At the rev-vdW-DF2 level, the reaction chd* → cyclo[CH2CHCHCHCHCH]* + H* on Mo(110) precovered with 1.1 PhMe per nm² (1.75 nm² cell, chd: 1,3-cyclohexadiene) shows a C-H distance in the transition state (breaking bond) of 1.48 Å, a magnitude of the transition state's imaginary frequency (rigid slab) of 847 cm-1, a net Bader charge on the adsorbate in the transition state of -1.04 e and a zero-point correction to the forward barrier of -0.10 eV. According to rev-vdW-DF2, CCCHC(CF)O adsorbed on Al/Cu-terminated θ-CuAl2(101) has a net Bader charge on the adsorbate of -3.02 e, a work function change on adsorption (one adsorbate per 1.41 nm²) of 0.00 eV and a highest harmonic wavenumber of the adsorbate of 3106 cm-1. According to rev-vdW-DF2, the band of the symmetric Mo-F stretch of F bonded to Mo (one mode per cell) at the reacting site after the step O-MoF5* + H2O → O-MoF4(OH)* + HF (earlier: MoF6 binds at O-H and loses F as HF) on hydroxylated (-111) surface of monoclinic HfO2 with 2.3 terminal OH/nm² and 2.3 bridging OH/nm² (1.3 nm² surface cell) (remark: other bonds also changed, which the equation doesn't show; the product may have lower forms) has a mean length of the stretching bonds of 1.870 Å. According to r2SCAN on r2SCAN+rVV10 geometries, the reaction Si-O + H2 → Si-H + H-O of one molecule with one Si-O bond in MgSiO3 in the amorphous state (for one 1.65 Å Si–O bond chosen for a low-energy transition state, attacked Si bonded to 4 O, leaving O bonded to 1 Si and 2 Mg at 93° and 113° to that bond) (remark: not checked against measurements; a learned potential made the glass; the search is unsure in glasses with a metal) has an energy of the molecule beside the bond before it reacts (relative to the free gas and the empty glass) of 0.21 eV. At the DFT-r2SCAN level, Sb-for-Si substitution near the Si4O5N2/Si(001) interface (1.2 Å into the amorphous Si4O5N2 from interface 2, at a site bonded to 1 N + 3 O, Fermi level at the VBM of Si, against rhombohedral Sb and Si) (remark: one site in one model; not converged with the cell's size; not checked against measurements) shows a formation energy (charge +1) of 4.41 eV and a formation energy (charge 0) of 4.93 eV. According to DFT-r2SCAN, Ge_Si-Va_C in 4H-SiC (on the hexagonal site of Si and the quasi-cubic site of C, magnetic moment 0 μB at charge 0 and 1 μB at charge -1, metastable configuration at charge -1) (remark: such energies were too low in their lab check) has a vertical photoionization energy (electron release from charge -1) of 0.94 eV and a vertical emission energy if radiative (hole capture at charge -1) of 1.67 eV. According to RPBE//rev-vdW-DF2, RhCl(PF3)2(a) → Rh(PF3)2(a) + Cl(a) on the Rh(111) surface with a preadsorbed boron density of 23.5 atoms/nm² (supercell area of 1.57 nm²) (remark: the surface itself rearranges; a bond is so stretched that an adsorbate may be little more than its pieces; the layer rearranges into a higher form than its reference, and a lower one may exist; it may split as it lands; the layer has a lower arrangement that the search missed; the search may have missed a lower arrangement of the layer; no saddle, and the path may rise further) has an energy of the proposed path's top above the adsorbed reactant of 0.21 eV. According to r2SCAN-D4/SMD//B3LYP-D4, the wet-etch step in which aqueous HF2⁻ breaks the Hf-O bond of the HfO2 cluster model HfF3-OHf(OH)3 (with 3 more explicit water molecules and 1 mol dm⁻³ etchant, entering group attaches to the metal first, not the most favourable route found) (remark: this method missed its lab check; the metal has fewer neighbors than in many solids, so may react far more easily than its film; the metal may hold too few waters; ωB97M-V's barriers on metals are below measured ones; forms with a further bridge, which can be much lower, were left out) has a Gibbs energy barrier at 25 °C (largest rise from the reactants or any minimum reached first) of 54.0 kJ/mol. According to HSE06-D3(BJ)//r2SCAN+rVV10, the reaction O-Zr(NEt2)3* + H2O → O-Zr(NEt2)2(OH)* + HNEt2 (co-reactant's ligand exchange; following O-H* + Zr(NEt2)4 → O-Zr(NEt2)3* + HNEt2; the grafted Zr is bonded to two O of the surface) on hydroxylated monoclinic ZrO2(-111), with 4.5 bridging OH per nm² (1.33 nm² cell) (remark: not checked against measurements; other bonds change too) has a reaction energy (from the separated reactants to the separated products) of -0.90 eV and a reaction energy (from the separated reactants to the adsorbed products, before desorption) of -0.78 eV. According to HSE06 ΔSCF on r2SCAN+rVV10 geometries, a Si atom (bonded to 3 H and Si) of intact adsorbed Si2H6 on (0001)-oriented wurtzite-phase ZnO, surface-hydroxylated to 5.6 bridging OH groups/nm² (surface coverage 0.92 nm⁻²) (remark: not checked against measurements; the slab has an unscreened polarization field; at best metastable, as a reacted form is lower; a bond of the surface opens) has a core-level Si 2p3/2 binding-energy shift (relative to Si bonded to 3 H and Si in gaseous Si2H6) of -3.27 eV. At the DFT-r2SCAN level, a Ga atom (neighbours O at 1.86, 1.86, 1.88 and 2.04 Å; H at 1.77 Å; nearest metal Ga at 2.79 Å; 1.77 Å from the defect) at an O vacancy holding two H (charge +2; as one H on metal and a hydroxyl; the missing O was bonded to 2 Ga and 1 Zn; nearest metals Ga at 1.7 Å, Ga at 1.9 Å, Zn at 2.3 Å, Zn at 2.7 Å and Ga at 3.4 Å) in amorphous Ga-Zn oxide (Ga:Zn = 1:1) (remark: not checked against measurements; a learned potential made the glass; without the cell's charged background, about 0.2 eV higher per unit of positive charge; with the core hole its sign may differ) shows an initial-state Ga 1s binding-energy shift (relative to its element's mean in the defect-free film) of 0.56 eV and an initial-state Ga 1s binding-energy shift (relative to the same atom without the defect) of 0.44 eV. According to rev-vdW-DF2//r2SCAN+rVV10, the etch step (*N)3SiF + CH3F(g) → (*N)2SiF2 + *N(CH3) (CH3F breaking the Si-N back bond) on amorphous Si3N4 with 4.3 F and 4.3 NH per nm² (at the Si that starts bonded to F at 1.58, N at 1.73, N at 1.77 and N at 1.80 Å, whose 1.80 Å bond breaks, 1.16 nm² cell) (remark: not checked against measurements; its edge-sharing tetrahedra may be unusually reactive; one patch of a glass that a learned potential made; one site of one small amorphous model; the surface is metastable, as it has a lower form) has a reaction energy (from the separated reactants to the product) of -1.01 eV. According to HSE06 ΔSCF on r2SCAN+rVV10 geometries, a C atom (bonded to O and 2 C, and to O of the surface) of intact adsorbed hexafluoroacetylacetone (enol) on clean In2O3(111) (bixbyite, space group Ia-3) (surface coverage 0.56 nm⁻²) (remark: its lab check passed, but had no case like this) has a core-level C 1s binding energy (from the vacuum level of the adsorbate-free surface, calibrated to one measured line) of 293.74 eV. According to DFT-r2SCAN, an O atom (bonded to 1 In and 3 Zn at 2.01 to 2.17 Å) in amorphous oxide of In and Zn in the atomic ratio 1:2 (melt-quench model no. 6, without defects) (remark: such values missed their lab check; a learned potential made the glass) has a quadrupole coupling C_Q of ¹⁷O of -1.05 MHz and a field-gradient asymmetry η of 0.49. According to transition-state theory with Eckart tunneling on ωB97M-V//ωB97X-D3(BJ), the reaction VCl4(g) + Si2Cl6(g) → V(SiCl3)Cl3(g) + SiCl4(g) (remark: not checked against measurements) has a log10 of the reaction probability per collision (100 °C, high-pressure limit) of -37.3, a log10 of the reaction probability per collision (200 °C, high-pressure limit) of -30.7, a log10 of the reaction probability per collision (300 °C, high-pressure limit) of -26.3 and a log10 of the reaction probability per collision (400 °C, high-pressure limit) of -23.2. According to binary-encounter-Bethe (BEB) theory on G0W0 levels//ωB97X-D3(BJ), gaseous CuHCl (name: chlorohydridocopper) (remark: not checked against measurements) has a total electron-impact ionization cross section at 12 eV of 0.192 Å², a total electron-impact ionization cross section at 15 eV of 1.17 Å², a total electron-impact ionization cross section at 20 eV of 2.82 Å², a total electron-impact ionization cross section at 30 eV of 4.98 Å², a total electron-impact ionization cross section at 50 eV of 6.76 Å² and a total electron-impact ionization cross section at 70 eV of 7.19 Å². At the r2SCAN+rVV10 level, the band of the symmetric Ru-O stretch of O bonded to In and three Ru (mixed with the O-In stretch of In bonded to two C and O; one mode per cell) at the reacting site after the step InMe3 → InMe2* + Me* on p(2×2)-O on Ru(0001) at a quarter monolayer in hcp hollows (1.0 nm² surface cell) (remark: not checked against measurements; the product may have lower forms) shows an infrared intensity (per cell, field normal to the surface) of 52 km/mol. At the DFT-r2SCAN level, an O atom (bonded to 3 In at 2.04 to 2.14 Å) in amorphous oxide of In and Ga in the atomic ratio 1:1 (melt-quench model no. 5, without defects) (remark: such values missed their lab check; a learned potential made the glass) shows a quadrupole coupling C_Q of ¹⁷O of 6.52 MHz and a field-gradient asymmetry η of 0.07. According to DFT-HSE06, the point defect Ir_i in alpha-Al2O3 (charge 0, spin 1/2, about C1 symmetry, nucleus: Ir with 5 O at 2.01 to 2.48 Å and 1 Al at 2.18 Å, part of the defect and with the most spin) (remark: this charge is never the stable one) has a net spin on the atom (in its Voronoi cell) of 0.758 electrons, a net s spin on the atom (in its PAW sphere) of -0.009 electrons, a net p spin on the atom (in its PAW sphere) of 0.009 electrons and a net d spin on the atom (in its PAW sphere) of 0.745 electrons. According to DFT-HSE06, the point defect Cu_Ga in GaAlSb2 [P-4m2] (ordered alloy) has a distance from the Cu atom to its nearest neighbour, Sb (charge -1) of 2.54 Å, a displacement of the Cu atom from the lattice site (charge -1) of 0.01 Å, a distance from the Cu atom to its nearest neighbour, Sb (charge -2) of 2.54 Å and a displacement of the Cu atom from the lattice site (charge -2) of 0.01 Å. At the HSE06-D3(BJ)//r2SCAN+rVV10 with a CCSD(T) cluster correction level, the reaction O-H* + BCl3 + MeNH2 → O-BCl2* + MeNH2·HCl (first ligand exchange) on α-cristobalite SiO2(101) with 4.9 single silanols per nm² (1.63 nm² cell) (remark: not checked against measurements) shows a co-adsorption energy of both molecules before reaction (negative if bound) of -2.31 eV, a reaction energy (from the separated reactants to the separated products) of -1.10 eV, a reaction energy (from the separated reactants to the adsorbed products, before desorption) of -2.55 eV and a desorption energy of the gaseous product of 1.45 eV. At the BEEF-vdW on rescaled rev-vdW-DF2 geometries level, outward O diffusion at the C49-TiSi2(021) surface with Si termination (axes a < c < b, the most weakly bound atom of an adsorbed layer of 9.8 O atoms/nm² (8 per cell), with the others left on the surface, from its most stable site up to 2.37 Å deep to that on the surface) (remark: not checked against measurements; the real surface would probably be partly covered by its own adatoms; the layer reconstructs the surface, and other reconstructions may be lower; a whole plane shifted sideways, so it may depend on the slab's size; metastable, as a structure with another adatom moved lies over 1 eV lower; the highest saddle may be that of a move along the surface; not the effective barrier, as the route passes a lower minimum that would trap the atom) shows an energy of the saddle point relative to the starting site (without zero-point energy) of 0.37 eV. According to DFT-HSE06, Ni on Hf's site in HfSiO4 [I41/amd] (charge -2, spin 1, about C2v symmetry, nucleus: Si with 4 O at 1.61 to 1.64 Å, 3.71 Å from the atom with the most spin, mean of 2 alike) (remark: the isotropic part lacks core polarization) has a principal ²⁹Si hyperfine value (smallest in size) of -1.04 MHz, a principal ²⁹Si hyperfine value (middle in size) of -1.13 MHz and a principal ²⁹Si hyperfine value (largest in size) of -2.37 MHz. According to r2SCAN ΔSCF on r2SCAN+rVV10 geometries, a Co atom (in C5H5Co; bonded to 5 C, and to 3 Cu of the surface) of the adsorbed product of the step Co(C5H5)(CO)* → Co(C5H5)* + CO* (earlier: CoCp(CO)2 dissociates at its bond to CO) on bare Cu(111) (coverage 1.14 per nm²) (remark: its lab check passed, but had no case like this; may be in another magnetic state; its calibration, in a metal, may not carry over; the product may have lower forms; less sure for a transition metal in a compound) has a core-level Co 2p3/2 binding energy (from the Fermi level, calibrated to one measured line) of 777.73 eV. According to HSE06 ΔSCF, an O atom (bonded to 3 Al at 1.77 to 1.83 Å; 2.4 Å from the defect's centre; 3.8 Å into the amorphous Al2O3 from the interface) at an O vacancy (charge +2; 3.1 Å into the amorphous Al2O3 from the interface) in a stack of amorphous HfO2/amorphous Al2O3 heterostructure (remark: atoms' shifts narrowly missed their lab check; one small model of the interface; atoms move off their sites; the defect has rebonded away from its first site) has a core-level O 1s binding-energy shift (relative to the mean line inside the amorphous Al2O3 without the defect) of 1.31 eV. According to PBEsol on HSE06 geometries, the point defect Ru_i in GaN (charge +1, spin 1/2, about Cs symmetry, nucleus: Ga with 4 N at 1.94 to 1.95 Å, 4.12 Å from the atom with the most spin, mean of 2 alike) (remark: this charge is never the stable one) has a quadrupole coupling eQVzz/h of ⁶⁹Ga of 11.0 MHz and a net spin on the atom (in its Voronoi cell) of 0.002 electrons. At the RPBE level, Nb at the coincidence interface of Ru(0001) with bcc Ta(110) (one solute atom per 0.76 nm², matched at 6:5 surface cells, rotated by 19.5°, Ta strained by 0.2% and -1.8%) (remark: the same calculation in r2SCAN missed its lab check; an idealized interface, with no sites tried inside the Ta; the conductor would break within itself first) shows a Rice-Wang change in the work of separation per solute atom (negative if embrittling) (solute on the Ru fracture surface) of -0.17 eV. According to r2SCAN+rVV10, V_O near the SiO2/Si0.75Ge0.25(110) interface, Si0.75Ge0.25 strained to Si (0.1 Å into the Si0.75Ge0.25 from interface 1, total charge 0, reaction: Si-Si + H2 → Si-H + H-Si) (remark: one path at one site in one model; not checked against measurements) has an energy of the initial state relative to the neutral site alone and H2 in the gas of -0.06 eV, an energy of the transition state relative to the neutral site alone and H2 in the gas of 2.15 eV and an energy of the final state relative to the neutral site alone and H2 in the gas of -0.26 eV. At the r2SCAN-D4//ωB97X-D3(BJ) level, the gas-phase ion-pair formation e⁻ + LaCl2(NHtBu) → LaCl(NHtBu)⁺ + Cl⁻ + e⁻ (remark: not checked against measurements) shows a thermochemical threshold energy at 0 K of 6.80 eV. According to LAK on r2SCAN geometries, ZnTe (F-43m) with Ga on 6.25% of the Zn sites (1.1×10²¹ cm⁻³) (periodic array of neutral dopants, at the undoped r2SCAN+rVV10 lattice, no spin-orbit coupling) (remark: not checked against measurements; its carriers are neither clearly free nor bound) has a shift of the valence band edge on doping (aligned at the host's cores) of -0.019 eV, a spectral weight kept by the valence band edge of 99 %, a share of the valence band edge on Ga of 0.6 % and a spin splitting of the valence band edge (minority minus majority) of 0.023 eV. According to DFT-r2SCAN, polar orthorhombic (Pca21) Hf0.5Zr0.5O2 with uncompensated vacancies on 3.12% of the O sites ((001) film at -2% biaxial strain, one quasi-random Hf16Zr16O62 cell, lowest unconstrained path found for polarization reversal in 32 formula units) (remark: not checked against measurements; a path that begins at a vacancy wasn't tried) has a switching barrier of 32.9 meV per formula unit. According to DFT-r2SCAN, Cd on Ga's site next to interstitial H in zinc-blende GaP [F-43m] (in its lowest form at each charge) (remark: the pair may not be bound; not checked against measurements) has a transition level above valence band (0/-2) of 1.66 eV, a pressure coefficient of the transition level's height above the valence band (0/-2) of -17 meV/GPa and a pressure coefficient of the transition level's depth below the conduction band (0/-2) of -2 meV/GPa.